DFT results

According to r2SCAN, TcGe63 (space group P-43m) has a formation energy of 0.03 eV per atom.
According to HSE06, Y5AuTe4 (space group P-1) has a theoretical band gap of 0.00 eV.
According to r2SCAN, NaCo2B2 (space group I4/mmm) has a magnetic moment of 0.00 μB per atom.
According to r2SCAN, GdNi4B (space group P6/mmm) has a density of 9.09 g/cm³, an energy above competing phases of -22 meV/atom, a cohesive energy of 5.24 eV/atom and a states at Fermi level of 0.36 per eV per atom.
At the r2SCAN+rVV10 level, pyrochlore Y2Ir2O7 shows a density of 8.60 g/cm³, an energy above competing phases of -29 meV/atom, a cohesive energy of 6.33 eV/atom and a states at Fermi level of 0.25 per eV per atom.
At the r2SCAN+rVV10 level, In2SnI8 (space group C2/m) shows a binding energy of a hydrogen-like donor of 135.88 meV, an orbital radius of a hydrogen-like donor of 6.9 Å and a static permittivity that screens a point charge of 8.0.
At the r2SCAN+U level, HfMoO4 (space group C2/m) shows a largest atomic moment of 1.15 μB, a magnetisation of 0.00 T and a lead of parallel spins over the best other order of -4 meV per magnetic atom.
At the r2SCAN+rVV10 level, Cs3Hg4 (space group C2/m) shows a bulk modulus of 8 GPa.